Simulation summary

Sr3Ga2O5Cl2 (space group I4/mmm) (on the lattice of Ca3Ga2O5Cl2) was studied in r2SCAN+D3(BJ), where its hole mass (harmonic mean over directions) equals 1.461 m_e.
titanium orthosilicate (space group F-43m, #216) (on the lattice of SnSiO4) was studied in PBE+U, where its bulk modulus equals 78 GPa.
Within vdW-DF-C09, ReMoSe4 (space group P-3m1) (remark: doubtful: it includes the strain energy of another functional's geometry) is found to have a formation energy of -0.34 eV per atom.
Within hybrid DFT (HSE06), a 2D sheet of ordered Hf₀.₅Ti₀.₅O₃ is found to have a computed band gap of 3.79 eV.
Within PET-OMat-S (machine-learned potential), HfCrCSi (space group R3m, #160) (at 6 GPa) is found to have a volume of 12.8 Å³ per atom.
Within MACE-MPA-0 (machine-learned potential), La₂FeVS₆ (space group Fm-3m, #225) is found to have a lowest optical phonon at the zone centre (negative if imaginary) of -166.0 cm⁻¹.
In2GaAlO6 (space group R3) (+1.5% biaxial strain in the (11-20) plane) was studied in MACE-MPA-0 (machine-learned potential), where its energy relative to the unstrained cell equals 4.391 meV/atom and its mean in-plane stress, positive in tension equals 4.111 GPa.
Within rev-vdW-DF2, boron nitride (space group P-6m2, #187) (+1.6% biaxial strain in the (0001) plane, other dimensions held) is found to have a mean distance to the nearest neighbour of 1.473 Å, a shortest distance from N to its first shell of neighbours of 1.473 Å and a longest distance from N to its first shell of neighbours of 1.473 Å.
Within hybrid DFT (HSE06), a 2D sheet of ordered Zr₀.₅Ti₀.₅SnS₄ is found to have a computed band gap of 0.98 eV.
Within GFN1-xTB (tight binding), ordered Si₀.₅Ge₀.₅ (space group P6₃/mmc, #194) is found to have a density of states at the Fermi level of 0.495 states/eV per atom, a mean Fermi velocity of 6.139 10⁵ m/s and an energy relative to the Cm structure of 386.1 meV/atom.
Within rev-vdW-DF2, gallium selenide (space group P6₃/mmc, #194) (+1% biaxial strain in the (11-20) plane) is found to have a density of states within about 0.2 eV of the Fermi level of 0.304 states/eV per atom, an energy relative to the unstrained cell of 1.932 meV/atom and a mean in-plane stress, positive in tension of 1.265 GPa.
Within DFT (PBE), Li₂ScYS₄ (space group C2/m, #12) (on the lattice of Li2ScBiS4) is found to have an electron effective mass of 0.58 electron masses.